Compound  System  Theory  Remark  Result
amorphous phase of GeSe$_2$  reaction Ge-Se + H2O → Ge-OH + H-Se of one molecule with one Ge-Se bond, at one 2.4 Å bond picked as typical, with the attacked Ge bonded to 4 Se, and the leaving Se to 2 Ge at an angle of 101° to the bond  r2SCAN on r2SCAN+rVV10 geometries  barely checked against measurements; a learned potential made the glass; probably about 0.2 eV too low, to judge by coupled cluster on molecules; the highest of 2 saddles  transition-state energy relative to the gas-phase molecule and pristine glass 1.20 eV; reaction barrier measured from the molecule's most stable state beside the bond 1.43 eV
amorphous phase of GeSe  reaction Ge-Se + CH3OH → Ge-OCH3 + H-Se of one molecule with one Ge-Se bond, at one 2.58 Å bond picked as typical, with the attacked Ge bonded to 2 Se and 1 Ge, and the leaving Se to 3 Ge at angles of 92° and 93° to the bond  r2SCAN on r2SCAN+rVV10 geometries  barely checked against measurements; a learned potential made the glass; other bonds change too; probably about 0.2 eV too low, to judge by coupled cluster on molecules; includes a lasting rearrangement of the glass  transition-state energy relative to the gas-phase molecule and pristine glass 2.35 eV
FSG (SiOF) with 7 at.% F (modeled as Si$_{36}$F$_8$O$_{68}$)  reaction Si-F + H2S → Si-SH + HF of one molecule with one Si-F bond, at one 1.58 Å bond picked as typical, with the attacked Si bonded to F at 1.58, O at 1.60, O at 1.60 and O at 1.62 Å, and the leaving F to 1 Si  PBE0-D3(BJ) on r2SCAN+rVV10 geometries  barely checked against measurements; the glass is a bond-switching model; probably about 0.2 eV too low, to judge by coupled cluster on molecules  transition-state energy relative to the gas-phase molecule and pristine glass 1.77 eV; reaction barrier measured from the molecule's most stable state beside the bond 2.27 eV
α-cristobalite SiO$_2$(101) surface with a single-silanol density of 4.9 nm⁻²  reaction O-AlEt2* + O3 → O-AlEt(OOOEt)* (oxidant's insertion; following O-H* + AlEt3 → O-AlEt2* + C2H6; the grafted Al is bonded to one O and one OH of the surface), 1.63 nm² cell  HSE06-D3(BJ)//r2SCAN+rVV10  not checked against measurements; a barrierless path may exist; a lower path may exist; a spin crossing wasn't calculated; its electronic state is in doubt; one determinant describes ozone poorly  apparent barrier referenced to separated reactants -1.08 eV; reverse barrier 2.78 eV
hydroxylated monoclinic-phase ZrO$_2$ ($\bar{1}$11), bridging OH site density 4.5 per nm²  reaction O-H* + TaCl5 → O-TaCl4* + HCl (first ligand exchange), 1.33 nm² cell  r2SCAN+rVV10  this method missed its lab check on barriers; the saddle covers only part of the step  apparent barrier referenced to separated reactants -2.21 eV; energetic span δE, max(E$_j$ − E$_i$) with state j after state i, desorption included 1.13 eV
amorphous phase of GeS$_2$  reaction S-S + CH3OH → S-OCH3 + H-S of one molecule with one S-S bond, at one 2.06 Å bond picked for a low transition state, with the attacked S bonded to 1 S and 1 Ge, and the leaving S to 1 S and 1 Ge at an angle of 93° to the bond  rev-vdW-DF2 on r2SCAN+rVV10 geometries  barely checked against measurements; a learned potential made the glass; other bonds change too; probably about 0.2 eV too low, to judge by coupled cluster on molecules; the highest of 2 saddles; a higher saddle may lie on the way  transition-state energy relative to the gas-phase molecule and pristine glass 2.06 eV; reaction barrier measured from the molecule's most stable state beside the bond 2.24 eV
amorphous carbon-doped silicon oxide (SiCOH) with a methyl/Si molar ratio of one third (represented by Si$_{30}$C$_{10}$O$_{55}$H$_{30}$)  reaction Si-CH3 + CH3OH → Si-OCH3 + CH4 of one molecule with one Si-CH3 bond, at one 1.84 Å bond picked as typical, with the attacked Si bonded to 3 O and 1 C, and the leaving C to 3 H and 1 Si at angles of 109°, 111° and 112° to the bond  r2SCAN on r2SCAN+rVV10 geometries  barely checked against measurements; the glass is a bond-switching model; probably about 0.2 eV too low, to judge by coupled cluster on molecules  transition-state energy relative to the gas-phase molecule and pristine glass 1.85 eV; reaction barrier measured from the molecule's most stable state beside the bond 1.96 eV
Si(100)-(2×1), with one H on each dimer atom  etch step (*Si)2SiI2 + I(g) → (*Si)SiI3 + *Si• (I• breaking the Si-Si back bond; once the site has reacted with 1 HI), 1.18 nm² cell  HSE06-D3(BJ)//r2SCAN+rVV10 with a ωB97M-V cluster correction  r2SCAN+rVV10 missed its lab check on barriers; a barrierless path may exist; a structure isn't fully relaxed; its electronic state is in doubt; semilocal DFT tends to lower or remove radicals' barriers; without the halogen atom's spin-orbit coupling  energy of the TS referenced to the separated reactants -0.12 eV
amorphous Zr2Al2O7  reaction Zr-O + H2 → Zr-H + H-O of one molecule with one Zr-O bond, at one 2.23 Å bond picked for a low transition state, with the attacked Zr bonded to 7 O, and the leaving O to 3 Zr at angles of 87° and 146° to the bond  PBE0-D3(BJ) on r2SCAN+rVV10 geometries  barely checked against measurements; a learned potential made the glass; other bonds change too; probably about 0.2 eV too low, to judge by coupled cluster on molecules; the search is unsure in glasses with a metal  transition-state energy relative to the gas-phase molecule and pristine glass 0.92 eV; reaction barrier measured from the molecule's most stable state beside the bond 0.39 eV
amorphous As2Se3  reaction As-As + H2 → As-H + H-As of one molecule with one As-As bond, lowest found in a search over such bonds  r2SCAN on r2SCAN+rVV10 geometries  barely checked against measurements; a learned potential made the glass; probably about 0.2 eV too low, to judge by coupled cluster on molecules  transition-state energy relative to the gas-phase molecule and pristine glass 1.89 eV
amorphous SiBCN with 8% H (modelled as Si28B24N54C8H10)  reaction B-C + HBr → B-Br + H-C of one molecule with one B-C bond, lowest found in a search over such bonds  r2SCAN on r2SCAN+rVV10 geometries  barely checked against measurements; the glass is a bond-switching model; this glass's gap and easiest reactions may be those of defects; probably about 0.2 eV too low, to judge by coupled cluster on molecules; the molecule may have easier ways to react  transition-state energy relative to the gas-phase molecule and pristine glass 1.76 eV
amorphous phase of Al$_2$SiO$_5$  reaction Si-O + HCl → Si-Cl + H-O of one molecule with one Si-O bond, at one 1.63 Å bond picked as typical, with the attacked Si bonded to 4 O, and the leaving O to 2 Si at an angle of 137° to the bond  rev-vdW-DF2 on r2SCAN+rVV10 geometries  barely checked against measurements; a learned potential made the glass; other bonds change too; probably about 0.2 eV too low, to judge by coupled cluster on molecules; the search is unsure in glasses with a metal; includes a lasting rearrangement of the glass  transition-state energy relative to the gas-phase molecule and pristine glass 1.85 eV
a-SiO$_2$ (1 OH per 6 Si, Si$_{36}$O$_{75}$H$_6$ supercell)  reaction Si-OH + HBr → Si-Br + H2O of one molecule with one Si-OH bond, at one 1.61 Å bond picked as typical, with the attacked Si bonded to 4 O, and the leaving O to 1 H and 1 Si at an angle of 125° to the bond  r2SCAN+rVV10  barely checked against measurements; the glass is a bond-switching model; probably about 0.2 eV too low, to judge by coupled cluster on molecules; a higher saddle may lie on the way  transition-state energy relative to the gas-phase molecule and pristine glass 1.05 eV; reaction barrier measured from the molecule's most stable state beside the bond 1.41 eV
a-SiC:H with 42 at.% H (modeled as Si$_{40}$C$_{44}$H$_{60}$)  reaction Si-Si + HBr → Si-Br + H-Si of one molecule with one Si-Si bond, at one 2.31 Å bond picked as typical, with the attacked Si bonded to 1 H, 2 C and 1 Si, and the leaving Si to 2 C and 2 Si at angles of 103°, 113° and 114° to the bond  rev-vdW-DF2 on r2SCAN+rVV10 geometries  barely checked against measurements; the glass is a bond-switching model; other bonds change too; probably about 0.2 eV too low, to judge by coupled cluster on molecules; the highest of 2 saddles  transition-state energy relative to the gas-phase molecule and pristine glass 1.70 eV; reaction barrier measured from the molecule's most stable state beside the bond 1.26 eV
amorphous phase of InGaZnO$_4$  reaction Ga-O + H2O → Ga-OH + H-O of one molecule with one Ga-O bond, at one 1.91 Å bond picked for a low transition state, with the attacked Ga bonded to 5 O, and the leaving O to 2 Ga and 1 In at angles of 104° and 105° to the bond  PBE0-D3(BJ) on r2SCAN+rVV10 geometries  barely checked against measurements; a learned potential made the glass; other bonds change too; probably about 0.2 eV too low, to judge by coupled cluster on molecules; the search is unsure in glasses with a metal; a higher saddle may lie on the way  transition-state energy relative to the gas-phase molecule and pristine glass -0.18 eV
anatase TiO$_2$(001) with a terminal hydroxyl coverage of 4.7 OH/nm²  reaction O-H* + SiH2Cl2 → O-SiH2Cl* + HCl (first ligand exchange), 1.28 nm² cell  r2SCAN+rVV10  this method missed its lab check on barriers; other bonds change too; the saddle covers only part of the step  apparent barrier referenced to separated reactants 0.00 eV; energetic span δE, max(E$_j$ − E$_i$) with state j after state i, desorption included 0.65 eV
amorphous phase of Hf$_2$Si$_2$O$_5$N$_2$  reaction Hf-O + H2 → Hf-H + H-O of one molecule with one Hf-O bond, at one 2.11 Å bond picked as typical, with the attacked Hf bonded to 4 O and 2 N, and the leaving O to 1 Si and 2 Hf at angles of 97° and 100° to the bond  rev-vdW-DF2 on r2SCAN+rVV10 geometries  barely checked against measurements; a learned potential made the glass; other bonds change too; probably about 0.2 eV too low, to judge by coupled cluster on molecules; the search is unsure in glasses with a metal  transition-state energy relative to the gas-phase molecule and pristine glass 2.48 eV
silicon-rich hydrogenated amorphous silicon nitride (SiN:H) with 13% H (modelled as Si52N56H16)  reaction Si-Si + H2 → Si-H + H-Si of one molecule with one Si-Si bond, at one 2.37 Å bond picked for a low product, with the attacked Si bonded to 3 N and 1 Si, and the leaving Si to 3 N and 1 Si at angles of 98°, 98° and 117° to the bond  rev-vdW-DF2 on r2SCAN+rVV10 geometries  barely checked against measurements; the glass is a bond-switching model; probably about 0.2 eV too low, to judge by coupled cluster on molecules; the highest of 2 saddles  transition-state energy relative to the gas-phase molecule and pristine glass 3.00 eV; reaction barrier measured from the molecule's most stable state beside the bond 3.07 eV
Ge(110) with a monolayer of H (one on each outermost Ge atom)  etch step (*Ge)(*GeH)2Ge(NH2) + HCl(g) → (*Ge)(*GeH)GeCl(NH2) + *GeH2 (HCl breaking the Ge-Ge chain bond), 1.36 nm² cell  rev-vdW-DF2//r2SCAN+rVV10  r2SCAN+rVV10 missed its lab check on barriers; a higher saddle may lie on the way  ΔE‡ measured from the separated reactants 1.27 eV; reverse barrier 0.47 eV
B- and P-doped silica glass with B:P:Si = 3:2:14 (simulated as Si$_{28}$B$_6$P$_4$O$_{75}$)  reaction Si-O + H2S → Si-SH + H-O of one molecule with one Si-O bond, at one 1.62 Å bond picked as typical, with the attacked Si bonded to 4 O, and the leaving O to 2 Si at an angle of 136° to the bond  PBE0-D3(BJ) on r2SCAN+rVV10 geometries  barely checked against measurements; the glass is a bond-switching model; probably about 0.2 eV too low, to judge by coupled cluster on molecules  transition-state energy relative to the gas-phase molecule and pristine glass 2.28 eV; reaction barrier measured from the molecule's most stable state beside the bond 1.79 eV
amorphous phase of SnO$_2$  reaction Sn-O + NH3 → Sn-NH2 + H-O of one molecule with one Sn-O bond, at one 2.05 Å bond picked for a low transition state, with the attacked Sn bonded to 5 O, and the leaving O to 3 Sn at angles of 106° and 126° to the bond  r2SCAN+rVV10  barely checked against measurements; a learned potential made the glass; other bonds change too; probably about 0.2 eV too low, to judge by coupled cluster on molecules; the search is unsure in glasses with a metal; the attacked bond doesn't fully break  transition-state energy relative to the gas-phase molecule and pristine glass 0.12 eV
amorphous phase of ZnSnO$_3$  reaction Zn-O + H2O → Zn-OH + H-O of one molecule with one Zn-O bond, at one 2.01 Å bond picked for a low transition state, with the attacked Zn bonded to 4 O, and the leaving O to 2 Sn and 1 Zn at angles of 98° and 132° to the bond  PBE0-D3(BJ) on r2SCAN+rVV10 geometries  barely checked against measurements; a learned potential made the glass; other bonds change too; probably about 0.2 eV too low, to judge by coupled cluster on molecules; the search is unsure in glasses with a metal; includes a lasting rearrangement of the glass  transition-state energy relative to the gas-phase molecule and pristine glass 0.04 eV
amorphous WO3  reaction W-O + H2 → W-H + H-O of one molecule with one W-O bond, at one 1.69 Å bond picked as typical, with the attacked W bonded to 5 O, and the leaving O to 1 W  r2SCAN+rVV10  barely checked against measurements; a learned potential made the glass; its cells are open ones, with large voids; probably about 0.2 eV too low, to judge by coupled cluster on molecules; the search is unsure in glasses with a metal; reducing the cations instead may be far more favourable; the attacked bond doesn't fully break  transition-state energy relative to the gas-phase molecule and pristine glass 1.74 eV; reaction barrier measured from the molecule's most stable state beside the bond 1.82 eV
amorphous phase of Nb$_2$O$_5$  reaction Nb-O + H2S → Nb-SH + H-O of one molecule with one Nb-O bond, at one 1.83 Å bond picked for a low product, with the attacked Nb bonded to 5 O, and the leaving O to 2 Nb at an angle of 109° to the bond  rev-vdW-DF2 on r2SCAN+rVV10 geometries  barely checked against measurements; a learned potential made the glass; probably about 0.2 eV too low, to judge by coupled cluster on molecules; the search is unsure in glasses with a metal; the attacked bond doesn't fully break  transition-state energy relative to the gas-phase molecule and pristine glass 0.34 eV; reaction barrier measured from the molecule's most stable state beside the bond 0.47 eV
amorphous hydrogenated carbon (a-C:H) containing 36 at.% hydrogen (C$_{96}$H$_{54}$ model)  reaction C-C + HBr → C-Br + H-C of one molecule with one C-C bond, at one 1.57 Å bond picked as typical, with the attacked C bonded to 1 H and 3 C, and the leaving C to 4 C at angles of 98°, 104° and 121° to the bond  PBE0-D3(BJ) on r2SCAN+rVV10 geometries  barely checked against measurements; the glass is a bond-switching model; probably about 0.2 eV too low, to judge by coupled cluster on molecules; the highest of 2 saddles; the product is barely a minimum  transition-state energy relative to the gas-phase molecule and pristine glass 4.14 eV; reaction barrier measured from the molecule's most stable state beside the bond 2.86 eV
SiOCN (amorphous, 11 at% H, model formula Si$_{40}$O$_{40}$N$_{18}$C$_{10}$H$_{14}$)  reaction Si-C + HCl → Si-Cl + H-C of one molecule with one Si-C bond, lowest found in a search over such bonds  rev-vdW-DF2 on r2SCAN+rVV10 geometries  barely checked against measurements; the glass is a bond-switching model; probably about 0.2 eV too low, to judge by coupled cluster on molecules; includes a lasting rearrangement of the glass; a higher saddle may lie on the way  transition-state energy relative to the gas-phase molecule and pristine glass 1.12 eV
SiOₓ glass (x = 1.5, simulated as Si$_{44}$O$_{66}$)  reaction Si-O + H2 → Si-H + H-O of one molecule with one Si-O bond, at one 1.63 Å bond picked as typical, with the attacked Si bonded to 3 O and 1 Si, and the leaving O to 2 Si at an angle of 146° to the bond  r2SCAN+rVV10  barely checked against measurements; the glass is a bond-switching model; probably about 0.2 eV too low, to judge by coupled cluster on molecules  transition-state energy relative to the gas-phase molecule and pristine glass 2.77 eV; reaction barrier measured from the molecule's most stable state beside the bond 2.86 eV
amorphous LaAlO3  reaction Al-O + CH3OH → Al-OCH3 + H-O of one molecule with one Al-O bond, at one 1.81 Å bond picked as typical, with the attacked Al bonded to 4 O, and the leaving O to 2 Al and 2 La at angles of 94°, 97° and 158° to the bond  rev-vdW-DF2 on r2SCAN+rVV10 geometries  barely checked against measurements; a learned potential made the glass; other bonds change too; probably about 0.2 eV too low, to judge by coupled cluster on molecules; the search is unsure in glasses with a metal; the attacked bond doesn't fully break  transition-state energy relative to the gas-phase molecule and pristine glass 3.16 eV
amorphous phase of GeO$_2$  reaction Ge-O + CH3OH → Ge-OCH3 + H-O of one molecule with one Ge-O bond, at one 1.74 Å bond picked as typical, with the attacked Ge bonded to 4 O, and the leaving O to 2 Ge at an angle of 126° to the bond  rev-vdW-DF2 on r2SCAN+rVV10 geometries  barely checked against measurements; a learned potential made the glass; probably about 0.2 eV too low, to judge by coupled cluster on molecules; the highest of 2 saddles  transition-state energy relative to the gas-phase molecule and pristine glass 0.94 eV
amorphous SiCN:H dielectric whose H atomic fraction is 21% (represented by Si$_{46}$N$_{32}$C$_{26}$H$_{28}$)  reaction Si-C + H2 → Si-H + H-C of one molecule with one Si-C bond, at one 2.03 Å bond picked for a low transition state, with the attacked Si bonded to 2 N and 2 C, and the leaving C to 4 Si at angles of 112°, 121° and 131° to the bond  rev-vdW-DF2 on r2SCAN+rVV10 geometries  barely checked against measurements; the glass is a bond-switching model; other bonds change too; this glass's gap and easiest reactions may be those of defects; probably about 0.2 eV too low, to judge by coupled cluster on molecules  transition-state energy relative to the gas-phase molecule and pristine glass 1.49 eV; reaction barrier measured from the molecule's most stable state beside the bond 1.40 eV
amorphous Si-O-C network in which 9% of the atoms are C and none are H (model stoichiometry Si$_{42}$C$_{10}$O$_{64}$)  reaction Si-O + CH3OH → Si-OCH3 + H-O of one molecule with one Si-O bond, at one 1.66 Å bond picked as typical, with the attacked Si bonded to 3 O and 1 C, and the leaving O to 2 Si at an angle of 129° to the bond  r2SCAN+rVV10  barely checked against measurements; the glass is a bond-switching model; probably about 0.2 eV too low, to judge by coupled cluster on molecules  transition-state energy relative to the gas-phase molecule and pristine glass 1.69 eV; reaction barrier measured from the molecule's most stable state beside the bond 2.35 eV
amorphous phase of Ga$_2$O$_3$  reaction Ga-O + HF → Ga-F + H-O of one molecule with one Ga-O bond, at one 1.84 Å bond picked as typical, with the attacked Ga bonded to 5 O, and the leaving O to 3 Ga at angles of 99° and 129° to the bond  PBE0-D3(BJ) on r2SCAN+rVV10 geometries  barely checked against measurements; a learned potential made the glass; other bonds change too; probably about 0.2 eV too low, to judge by coupled cluster on molecules; the search is unsure in glasses with a metal; the attacked bond doesn't fully break  transition-state energy relative to the gas-phase molecule and pristine glass 0.86 eV; reaction barrier measured from the molecule's most stable state beside the bond 1.48 eV